{"compound": "initially bare cubic TaN(100), after adsorbing 7.8 F per nm²", "system": "removal of one surface atom as TaF5(g), 0.77 nm² cell", "method": "RPBE//r²SCAN+rVV10", "remark": "not checked against measurements; an upper bound; r2SCAN+rVV10's magnetism here may be an artefact; the starting surface has a lower form", "lowest removal energy found among the sites, with any ligands supplied by the surface [eV]": 2.21}
{"compound": "partially Cl-exchanged GaN(101̄0) (4.1 OH per nm² replaced by Cl), originally with one OH on each top Ga and one H on each top N", "system": "removal of one surface atom as GaCl3(g), surface unit cell of 0.99 nm²", "method": "rev-vdW-DF2//r²SCAN+rVV10", "remark": "not checked against measurements; an upper bound", "lowest removal energy found among the sites, with any ligands supplied by the surface [eV]": 5.80}
{"compound": "Si(111):F (one F atop each top-layer Si atom) at an added F coverage of 5.2 per nm²", "system": "removal of one surface atom as SiF3(g), surface unit cell of 1.15 nm²", "method": "r²SCAN+rVV10", "remark": "not checked against measurements; a rebuilt layer, which a real surface needn't reach; an upper bound", "lowest removal energy found among the sites, with any ligands supplied by the surface [eV]": 3.18}
{"compound": "HCl-dosed hydroxylated m-ZrO₂(001), 7.5 bridging OH/nm² before dosing and 0.9 HCl/nm² adsorbed", "system": "removal of one surface atom as H2O(g), surface unit cell of 1.07 nm²", "method": "rev-vdW-DF2//r²SCAN+rVV10", "remark": "not checked against measurements; an upper bound", "lowest removal energy found among the sites, with any ligands supplied by the surface [eV]": 1.61}